DFT results

HSE06 hybrid DFT run on alpha-quartz SiO₂, pair made of a substitutional Zr impurity at the Si site and H at an interstitial site, ground-state structure at each charge state q (remark: not checked against measurements) finished: relaxation volume (charge +1, Fermi level at the valence band top) = 19.4 Å³, relaxation volume (charge +1, Fermi level at the conduction band bottom) = 36.2 Å³, slope of the formation energy with tensile biaxial strain in the (001) plane (charge +1, Fermi level at the valence band top) = -70 meV/%, slope of the formation energy with tensile strain under uniaxial stress along [100] (charge +1, Fermi level at the valence band top, minimum over orientations) = -73 meV/%, slope of the formation energy with tensile strain under uniaxial stress along [100] (charge +1, Fermi level at the valence band top, maximum over orientations) = 14 meV/%
HSE06 hybrid DFT run on 4H-SiC in P6₃mc, hexagonal, pair made of a substitutional Cl impurity at the C site and a substitutional vanadium impurity at the Si site, ground-state structure at each charge state q (remark: not checked against measurements) finished: relaxation volume (charge +2, Fermi level at the valence band top) = 13.5 Å³, relaxation volume (charge +2, Fermi level at the conduction band bottom) = 14.3 Å³, slope of the formation energy with tensile biaxial strain in the (001) plane (charge +2, Fermi level at the valence band top) = -536 meV/%, slope of the formation energy with tensile strain under uniaxial stress along [100] (charge +2, Fermi level at the valence band top) = -212 meV/%